Simulation summary

Crystal	Space group	Method	Remark	Theoretical band gap [eV]	measured
Zn2GeO4	R-3	r2SCAN	-	2.67	band gap = 4.68 eV
(OF3)(PF6)	P63	HSE06	-	2.55	-
orthorhombic La3AgIn2Se8	Pmc21, #26	r2SCAN	-	0.98	-
ZnTiN2	P3m1	r2SCANh	-	2.04	-
orthorhombic Ca2OBr2	Ibam, #72	HSE06	-	5.19	-
tetragonal silicon disulfide	P42/nmc, #137	HSE06	-	2.72	-
trigonal indium(III) bromide	P-3, #147	r2SCAN	-	1.93	-
triclinic CsGaSBr2	P-1, #2	HSE06	-	4.37	-
tetragonal tantalum(V) oxybromide	I4/mmm, #139	DD-RSH-CAM with spin-orbit coupling	-	4.12	-
rhombohedral TlBiHf2(BO3)4	R-3, #148	HSE06	-	4.90	-
orthorhombic Sr11GaSb9	Iba2, #45	HSE06	-	1.36	-
orthorhombic Fe3Pt	Immm, #71	r2SCAN	-	0.00	-
tetragonal NaAgF4	I4/mcm, #140	HSE06	-	3.45	-
tetragonal FeNi2Pt	P4/mmm, #123	r2SCAN	-	0.00	-
cubic LaAl3Sn2O8	Pn-3m, #224	TASK	-	3.91	-
LiBaAlSb2	P3m1	r2SCAN	without spin-orbit coupling	0.10	-